Simulation summary

With RPBE, we obtain for grain boundary diffusion of Ti in bcc Mo along the Σ3(112)[1-10] symmetric tilt boundary (remark: the same calculation in r2SCAN missed its lab check) an excess energy of Ti on a substitutional site over the most favorable Ti configuration there of 0.00 eV and a relative stability of the Ti_Mo–V_Mo pair (energy above the most stable Ti state there) of 2.47 eV.

Calculations on Ti migration along the hcp Ru (10-12)[1-210] symmetric tilt GB with PBEsol (remark: the same calculation in r2SCAN missed its lab check) yield an excess energy of Ti on a substitutional site over the most favorable Ti configuration there of 0.00 eV, a relative stability of the Ti_Ru–V_Ru pair (energy above the most stable Ti state there) of 1.57 eV and a ΔE_int for Ti (interstitial or interstitialcy, relative to the most stable Ti state there) of 4.03 eV.

Calculations on Ti diffusion along the coincidence interface of Rh(111) with Al-terminated α-Al2O3(0001) (matched at 3:1 surface cells, rotated by 30°, Al2O3 strained by -2.2% and -2.2%) with r2SCAN (remark: this method missed its lab check; an idealized interface; the cell's two interfaces act on each other across the thin layer) yield an excess energy of Ti on a substitutional site over the most favorable Ti configuration there of 0.00 eV.

Calculations on Ti diffusion along the coincidence interface of Cu(111) with Ti-terminated TiN(111) (lattices matched 4:3 by surface cells, in-plane rotation 30°, TiN lattice strained to fit by -2.4% and -2.4%) with RPBE (remark: the same calculation in r2SCAN missed its lab check; an idealized interface) yield an excess energy of Ti on a substitutional site over the most favorable Ti configuration there of 0.00 eV and a relative stability of the Ti_Cu–V_Cu pair (energy above the most stable Ti state there) of 0.84 eV.